Computed values

Q: What does PET-OMat-S (machine-learned potential) give for a neutral Si vacancy (next to 1 Nb, 4 Si, 5 Ti and 2 Zr) in ZrNbTi6Si8 [P2/m] (32-atom cell, from the pure elements)?
A: The formation energy is 1.80 eV.

Q: What does r²SCAN+SOC give for the neutral copper vacancy (site 2 of 4) in Cu<sub>8</sub>YMg<sub>3</sub> [#8] (vs. pure elements, 36 atoms/cell) (remark: doubtful: it includes the strain energy of another functional's geometry)?
A: The formation energy is 1.24 eV.

Task: estimate the r²SCAN+rVV10 result for the neutral tin vacancy in SnPdSe<sub>3</sub> [#12] (vs. pure elements, 30 atoms/cell).
Answer: formation energy 3.31 eV

Q: What does SevenNet-l3i5 (machine-learned potential) give for a neutral interstitial oxygen atom in Re<sub>2</sub>SeTe<sub>3</sub> [#2] (vs. pure elements, 36 atoms/cell) (remark: doubtful: it includes the strain energy of another functional's geometry)?
A: The formation energy is -0.06 eV.

Q: What does PBEsol give for a neutral La vacancy (next to 3 Au and 10 Zn) in La2PtAuZn4 [Amm2] (32-atom cell, from the pure elements)?
A: The formation energy is 2.73 eV.

Q: What does r²SCAN+SOC give for a neutral N interstitial in TaTi2C2Si [P-3m1] (48-atom cell, from the pure elements) (remark: doubtful: it includes the strain energy of another functional's geometry)?
A: The formation energy is -1.05 eV.

Q: What does r2SCAN give for the neutral sodium vacancy in a sheet of TaNaOCl<sub>4</sub> (vs. pure elements, 28 atoms/cell)?
A: The formation energy is 5.05 eV.

Q: What does SevenNet-0 (machine-learned potential) give for a neutral O interstitial in Cs2LiRhCl6 [P-3m1] (30-atom cell, from the pure elements)?
A: The formation energy is 0.85 eV.

Q: What does r2SCAN give for a neutral nickel-on-germanium antisite in Heusler Ni<sub>2</sub>LiGe [#225] (vs. pure elements, 32 atoms/cell)?
A: The formation energy is 1.78 eV.

Task: estimate the HSE06 result for a neutral palladium-on-tellurium antisite in AuPd<sub>2</sub>Te<sub>6</sub> [#162] (vs. pure elements, 27 atoms/cell) (remark: doubtful: it includes the strain energy of another functional's geometry).
Answer: formation energy -0.55 eV

Task: estimate the r2SCAN result for a neutral tin-on-palladium antisite (site 2 of 3) in Sn<sub>3</sub>Pd<sub>4</sub>Sr<sub>2</sub>As [#115] (vs. pure elements, 30 atoms/cell).
Answer: formation energy 0.88 eV

Task: estimate the r²SCAN+SOC result for a neutral La vacancy in MgLa2Sn9 [P4/mmm] (24-atom cell, from the pure elements).
Answer: formation energy 2.88 eV

Task: estimate the PET-OMat-S (machine-learned potential) result for the neutral gallium vacancy (site 3 of 6) in Ga<sub>6</sub>NAs<sub>4</sub>Sb [#8] (vs. pure elements, 36 atoms/cell).
Answer: formation energy 1.38 eV

Q: What does PET-OMat-S (machine-learned potential) give for a neutral Sn vacancy (site 1 of 2) in Mg4GaSn3 [P4/mmm] (32-atom cell, from the pure elements)?
A: The formation energy is 0.31 eV.

Task: estimate the optB88-vdW result for the neutral silicon vacancy (site 6 of 6) in SnSi<sub>3</sub>C [#160] (vs. pure elements, 40 atoms/cell) (remark: doubtful: it includes the strain energy of another functional's geometry).
Answer: formation energy -1.43 eV

Q: What does r2SCAN give for the neutral palladium vacancy in Zn<sub>6</sub>AuPd<sub>2</sub> [#189] (vs. pure elements, 27 atoms/cell)?
A: The formation energy is 1.68 eV.

Q: What does r²SCAN+rVV10 give for a neutral Mn-on-Al antisite in ScMnAl [Imma] (36-atom cell, from the pure elements) (remark: doubtful: it includes the strain energy of another functional's geometry)?
A: The formation energy is -4.09 eV.

Task: estimate the HSE06 result for the neutral indium vacancy (4-fold site) in In<sub>3</sub>AuBa [#107] (vs. pure elements, 25 atoms/cell) (remark: doubtful: it includes the strain energy of another functional's geometry).
Answer: formation energy 1.23 eV

Q: What does PET-OMat-S (machine-learned potential) give for a neutral interstitial krypton atom in CuRh<sub>4</sub>Sr<sub>2</sub>Sb<sub>3</sub> [#115] (vs. pure elements, 30 atoms/cell)?
A: The formation energy is 4.51 eV.

Q: What does r²SCAN+D3(BJ) give for a neutral sulfur-on-selenium antisite (site 5 of 6) in Sn<sub>3</sub>TaS<sub>2</sub>Se<sub>6</sub> [#156] (vs. pure elements, 36 atoms/cell)?
A: The formation energy is -0.29 eV.

Task: estimate the PET-OMAD-S (machine-learned potential) result for the neutral nitrogen vacancy (next to 3 Hf and 3 Sc) in HfSc<sub>4</sub>N<sub>4</sub> [#166] (vs. pure elements, 36 atoms/cell).
Answer: formation energy 4.32 eV

Q: What does HSE06 give for the neutral aluminum vacancy (site 1 of 5) in Al<sub>7</sub>ZnBa<sub>2</sub> [#115] (vs. pure elements, 40 atoms/cell) (remark: doubtful: it includes the strain energy of another functional's geometry)?
A: The formation energy is 1.67 eV.

Task: estimate the PBEsol result for a neutral S vacancy in BaCu3S3 [R-3] (28-atom cell, from the pure elements).
Answer: formation energy 1.70 eV

Task: estimate the HSE06 result for a neutral Se vacancy (site 3 of 8) in Cd5Zn3Se8 [P3m1] (48-atom cell, from the pure elements).
Answer: formation energy 3.28 eV